First-principles data

| crystal | space group | case | functional | remark | result |
|---|---|---|---|---|---|
| clean Ru(0001) | - | surface Ru atom (bonded to 9 Ru, and to 2 C of the adsorbate; 0.1 Å above the adsorbate-free surface's top heavy atom; one of 2 alike) beside intact adsorbed HfCp2Me2, coverage 0.99 per nm² | r2SCAN on r2SCAN+rVV10 geometries | at best metastable, as a reacted form is lower | initial-state Bader charge of Ru (no core hole) 0.06 e; final-state partial charge on Ru from Bader analysis, including the charge of the core hole -0.23 e; range of initial-state Ru 3d5/2 core-level shifts among like atoms (max − min) 0.07 eV |
| Ru on Ni's site in amorphous Ni60Nb40 | - | mean over sites | DFT (r2SCAN) | a learned potential made the glass | net atomic charge of Ru from Bader analysis -0.93 e; Ru Bader volume 17.5 Å³; local magnetic moment of Ru 0.0 Bohr magnetons; minimum interatomic distance to Ru 2.43 angstrom |
| clean RuAl(110) | - | surface Ru atom (bonded to H, 6 Al and 4 Ru, and to C of the adsorbate; 0.2 Å above the adsorbate-free surface's top heavy atom; one of 2 alike) beside reacted CoCp2 (split into C10H8Co (on Ru) and 2 × H (on Ru)), coverage 1.00 per nm² | r2SCAN on r2SCAN+rVV10 geometries | other products may be lower | initial-state Bader charge of Ru (no core hole) -1.26 e; final-state partial charge on Ru from Bader analysis, including the charge of the core hole -1.21 e |
| one Ru atom on free-standing monolayer 1H-WS2 with a vacancy of one W and three of its S neighbours (cut from the upper face) | - | where it lands from above | r2SCAN+rVV10 | - | net atomic charge of Ru from Bader analysis 0.16 e; Hirshfeld-partitioned spin magnetization on Ru 0.43 Bohr magnetons; total magnetisation 2 Bohr magnetons; shortest ruthenium–sulfur distance 2.29 angstrom; shortest ruthenium–tungsten distance 2.84 angstrom |
| amorphous HfO₂ sandwiched between two Ru(0001) electrodes | - | Ru atom (bonded to 9 Ru at 2.56 to 2.78 Å; in the electrode's outer plane) in a stack | DFT (r2SCAN) | one small model of the interface; the stack has a lower, rebuilt form | ground-state atoms-in-molecules (AIM) charge on Ru 0.06 e |
| Ti₂CN | I4₁/amd | diffusion of the Ru_{Ti}-V_{Ti} complex, an ordered alloy | DFT (r2SCAN) | - | Q_B(Ru, TS) from Bader charge analysis 0.77 e; m_Ru at the TS 0.0 Bohr magnetons; transition-state relaxation volume 4.7 Å³; closest Ru-C contact in the saddle-point configuration 2.03 angstrom; closest Ru-N contact in the saddle-point configuration 2.08 angstrom; closest Ru-Ti contact in the saddle-point configuration 2.48 angstrom |
| amorphous SiO₂ bearing 4.1 OH groups per square nanometer | - | Ru atom (in a molecule with no bond to the surface; bonded to 8 C) of intact adsorbed RuCpEt(CO)2, coverage 0.69 per nm² | r2SCAN on r2SCAN+rVV10 geometries | one small patch, and a learned potential made the glass; the surface is metastable, as it has a lower form | initial-state Bader charge of Ru (no core hole) 0.76 e; final-state partial charge on Ru from Bader analysis, including the charge of the core hole 0.41 e; adsorbate's uptake of Bader electrons in response to core ionisation (overstates the charge transfer) 0.05 |
| TiN (titanium nitride) | Fm3̄m | vacancy-assisted Ru migration, on N's site, paired with a vacancy of N | DFT (r2SCAN) | - | QTAIM charge of Ru in the ground-state configuration -1.43 e; local magnetic moment on Ru in the most stable configuration 0.0 Bohr magnetons; ground-state relaxation volume 13.7 Å³; minimum Ru-Ti distance in the ground state 2.25 angstrom |
| WN (tungsten mononitride) | Pm3̄m | Ru-for-W substitution | DFT (r2SCAN) | - | q_Bader(Ru) 0.65 e; magnetic moment on the Ru atom 0.0 Bohr magnetons; Ω_rel -2.0 Å³; closest Ru-N contact 2.05 angstrom |
| VN (vanadium nitride) | P6̄m2 | vacancy-assisted Ru migration, on V's site, paired with a vacancy of V | DFT (r2SCAN) | - | QTAIM charge of Ru in the ground-state configuration 0.92 e; local magnetic moment on Ru in the most stable configuration 0.04 Bohr magnetons; ground-state relaxation volume 0.1 Å³; minimum Ru-N distance in the ground state 2.06 angstrom |